crystal  symmetry  theory  result
monoclinic Ag$_{3}$PoF$_{7}$  #8  DFT-HSE06  calculated least direct gap 4.00 eV; calculated band gap with spin-orbit coupling 3.63 eV; calculated least direct gap with spin-orbit coupling 3.70 eV
triclinic NaMnC$_{2}$O$_{6}$  #2  r2SCAN+U shifted to the HSE06 gap  onset of direct absorption at 1 per μm 3.06 eV; calculated onset above band gap 0.06 eV; onset of direct absorption at 10 per μm 3.64 eV; direct absorption at 589 nm 0.00 per μm; efficiency of an ideal solar cell 0.5 μm thick by direct absorption 2.1 %
triclinic Cr$_{4}$O$_{3}$F$_{9}$  #1  DFT-HSE06  sizes of the largest moments within atomic spheres (Cr) 2.38 μB; sizes of the largest moments within atomic spheres (O) 0.48 μB
tetragonal Pt$_{2}$Pd$_{4}$La$_{2}$Si  #139  DFT-r2SCAN  nearest neighbours (Pt–Si) 2.35 Å; nearest neighbours (Pd–Si) 2.41 Å; nearest neighbours (La–Pt) 3.11 Å
orthorhombic MoBr$_{2}$Cl  #59  DFT-HSE06  sizes of the largest moments within atomic spheres (Mo) 2.01 μB
trigonal AlCr$_{7}$VTa$_{3}$  #156  DFT-r2SCAN  unscreened plasma energy of free electrons 3.12 eV; least unscreened plasma energy over polarisations 3.02 eV; lowest plasmon 21.05 eV; sunlight absorbed by an opaque piece 38 %; daylight through a 10 nm film 12 %; width of hyperbolic range 0.00 eV
cubic ordered Hf$_{0.5}$Ti$_{0.5}$Mn  #225  DFT-r2SCAN  mean Bader charge (Hf) 0.94 e; mean Bader charge (Ti) 1.02 e; mean Bader charge (Mn) -0.98 e
orthorhombic CoGdCsO$_{3}$  #63  r2SCAN+U  mean electron mass 1.20 electron masses
hexagonal CaBaSi  #189  DFT-r2SCAN  volume 33 Å³ per atom
orthorhombic VS  #63  r2SCAN+SOC  orbital moments (spins along b, V) -0.019 μB; orbital moments (spins along a, V) -0.019 μB
orthorhombic RuRbCl$_{6}$  #66  r2SCAN+rVV10 shifted to the HSE06 gap  calculated onset above band gap 0.19 eV; onset of direct absorption at 10 per μm 2.17 eV; direct absorption at 589 nm 3.5 per μm; efficiency of an ideal solar cell 0.5 μm thick by direct absorption 20.6 %
LaPt2B  P6222  DFT-r2SCAN  states at the Fermi level 0.26 per eV per atom